First-principles data

| formula | space group | theory | result | experimental value |
|---|---|---|---|---|
| orthorhombic Ta₄O₅ | No. 65 | r²SCAN+rVV10 | density ρ 12.24 g cm⁻³; energy above the convex hull of competing phases 55 meV/atom; cohesive energy 7.72 eV atom⁻¹; DOS at E_F 0.22 per eV per atom | - |
| Zn2MoO4F2 | C2 | r²SCAN+rVV10 | density ρ 5.63 g cm⁻³; energy above the convex hull of competing phases 53 meV/atom; cohesive energy 4.68 eV atom⁻¹ | - |
| trigonal Re₃B₂C | No. 156 | r2SCAN meta-GGA | density ρ 15.92 g cm⁻³; energy above the convex hull of competing phases 21 meV/atom; cohesive energy 7.35 eV atom⁻¹; DOS at E_F 0.23 per eV per atom | - |
| hexagonal europium(III) chloride | - | r²SCAN+rVV10 | density ρ 4.36 g cm⁻³; energy above the convex hull of competing phases 30 meV/atom; cohesive energy 3.95 eV atom⁻¹ | density = 4.471 g/cm³ (308 K) |
| HfPtSi | Pnma | r2SCAN meta-GGA | density ρ 13.92 g cm⁻³; energy above the convex hull of competing phases -98 meV/atom; cohesive energy 6.76 eV atom⁻¹; DOS at E_F 0.07 per eV per atom | - |
| orthorhombic K₂P₂S₆ | No. 71 | r²SCAN+rVV10 | density ρ 2.19 g cm⁻³; energy above the convex hull of competing phases -46 meV/atom; cohesive energy 3.54 eV atom⁻¹ | - |
| AuAl9 | Cmcm | r2SCAN meta-GGA | density ρ 4.37 g cm⁻³; energy above the convex hull of competing phases 45 meV/atom; cohesive energy 3.67 eV atom⁻¹; DOS at E_F 0.34 per eV per atom | - |
| phenakite-type FLiBe | - | r2SCAN meta-GGA | density ρ 2.19 g cm⁻³; energy above the convex hull of competing phases -8 meV/atom; cohesive energy 4.83 eV atom⁻¹ | - |
| orthorhombic BeSnF₄ | No. 60 | r²SCAN+rVV10 | density ρ 4.46 g cm⁻³; energy above the convex hull of competing phases 47 meV/atom; cohesive energy 4.75 eV atom⁻¹ | - |
| monoclinic cadmium thiocyanate (Cd(SCN)₂) | No. 6 | r2SCAN meta-GGA | density ρ 2.65 g cm⁻³; energy above the convex hull of competing phases 344 meV/atom; cohesive energy 4.43 eV atom⁻¹ | - |
| rhombohedral CdZnGe₂O₆ | No. 146 | r2SCAN meta-GGA | density ρ 6.56 g cm⁻³; cohesive energy 4.42 eV atom⁻¹ | - |
| trigonal NiAuSb₂ | No. 164 | r2SCAN meta-GGA | density ρ 10.18 g cm⁻³; energy above the convex hull of competing phases 12 meV/atom; cohesive energy 3.43 eV atom⁻¹; DOS at E_F 0.40 per eV per atom | - |